* hexagonal Ti6MoGa [P-6m2]: r2SCAN meta-GGA Ti 3d contribution to N(EF) in states per eV per Ti atom 0.96, Mo 4d contribution to N(EF) in states per eV per Mo atom 0.89, Ga 4s contribution to N(EF) in states per eV per Ga atom 0.015, Ga 4p contribution to N(EF) in states per eV per Ga atom 0.29
* rhombohedral SrSc2Ir9 [R-3m]: r2SCAN meta-GGA Sr 4d contribution to N(EF) in states per eV per Sr atom 0.35, Sc 3d contribution to N(EF) in states per eV per Sc atom 0.36, Ir 5d contribution to N(EF) in states per eV per Ir atom 1.18
* tetragonal TiNbPd2 [P4/mmm]: r2SCAN meta-GGA Ti 3d contribution to N(EF) in states per eV per Ti atom 1.18, Nb 4d contribution to N(EF) in states per eV per Nb atom 1.25, Pd 4d contribution to N(EF) in states per eV per Pd atom 0.31
* orthorhombic FeSe2 [Cmce]: r2SCAN+rVV10 Fe 3d contribution to N(EF) in states per eV per Fe atom 1.04, Se 4p contribution to N(EF) in states per eV per Se atom 0.37
* tetragonal BaPdGaGe2 [I-4m2]: r2SCAN meta-GGA Ba 5d contribution to N(EF) in states per eV per Ba atom 0.34, Pd 4d contribution to N(EF) in states per eV per Pd atom 0.23, Ga 4s contribution to N(EF) in states per eV per Ga atom 0.053, Ga 4p contribution to N(EF) in states per eV per Ga atom 0.13, Ge 4s contribution to N(EF) in states per eV per Ge atom 0.033, Ge 4p contribution to N(EF) in states per eV per Ge atom 0.30
* tetragonal Zr4Cu [I4/m]: r2SCAN meta-GGA Zr 4d contribution to N(EF) in states per eV per Zr atom 1.11, Cu 3d contribution to N(EF) in states per eV per Cu atom 0.14
* orthorhombic Y3Pd5Si [Imma]: r2SCAN meta-GGA Y 4d contribution to N(EF) in states per eV per Y atom 0.58, Pd 4d contribution to N(EF) in states per eV per Pd atom 0.14, Si 3p contribution to N(EF) in states per eV per Si atom 0.43
* monoclinic La8Au2Si [C2/m]: r2SCAN meta-GGA La 5d contribution to N(EF) in states per eV per La atom 0.91, La 4f contribution to N(EF) in states per eV per La atom 0.12, Au 5d contribution to N(EF) in states per eV per Au atom 0.065, Si 3p contribution to N(EF) in states per eV per Si atom 0.29
* orthorhombic ScZr2Au3 [Cmmm]: r2SCAN meta-GGA Sc 3d contribution to N(EF) in states per eV per Sc atom 0.73, Zr 4d contribution to N(EF) in states per eV per Zr atom 0.97, Au 5d contribution to N(EF) in states per eV per Au atom 0.096
* rhombohedral Ba2AuGa [R3m]: r2SCAN+rVV10 Ba 5d contribution to N(EF) in states per eV per Ba atom 0.66, Au 5d contribution to N(EF) in states per eV per Au atom 0.071, Ga 4s contribution to N(EF) in states per eV per Ga atom 0.031, Ga 4p contribution to N(EF) in states per eV per Ga atom 0.71
* orthorhombic BaGe6 [Cmcm]: r2SCAN meta-GGA Ba 5d contribution to N(EF) in states per eV per Ba atom 0.29, Ge 4s contribution to N(EF) in states per eV per Ge atom 0.077, Ge 4p contribution to N(EF) in states per eV per Ge atom 0.23
* tetragonal Y5Ir4Ge10 [P4/mbm]: r2SCAN meta-GGA Y 4d contribution to N(EF) in states per eV per Y atom 0.41, Ir 5d contribution to N(EF) in states per eV per Ir atom 0.37, Ge 4s contribution to N(EF) in states per eV per Ge atom 0.027, Ge 4p contribution to N(EF) in states per eV per Ge atom 0.23